DFT results

BaSrZrTaO6 (space group P4/nmm) was studied in r²SCAN+D3(BJ)-ATM, where its calculated energy gap equals 0.00 eV.

Within HSE06 hybrid DFT, Mn3WO6 (space group R-3) (remark: not the ground state) is found to have a calculated energy gap of 2.43 eV.

Within DFT (PBEsol), Pb4ZnSe3Te2 (space group R-3m) (remark: doubtful: the gap is so narrow that the bands may be crossed or inverted) is found to have a calculated energy gap of 0.05 eV.

Within AM05, Zn2HgS2Te (space group I-4m2) (at p = 1.5 GPa) is found to have a calculated energy gap of 0.63 eV.